hybrid DFT (HSE06) gives the trigonal AlGeTe3(10-11) surface (P-31m) (Te termination above Al, from the bulk band edges) an electron affinity χ of 4.11 eV. r2SCAN with HSE06 band edges gives K on Mg's site in KMgP3O9 (P-6c2) (remark: further charges may be stable) an E_ZPL (electron capture, initial charge 0) of 5.31 eV, a reorganisation energy λ for electron capture by a centre of charge 0 of 1.39 eV, an average phonon energy ⟨ħω⟩ for electron trapping at a defect of charge 0 of 88 meV, a lower bound on the electron–phonon coupling strength (Huang–Rhys S) for electron capture at defect charge 0 of 15.8, a classical NMP barrier (e⁻ capture, initial charge state 0) of 2.74 eV and a peak emission energy Eem for electron capture at charge 0 (if radiative) of 3.91 eV.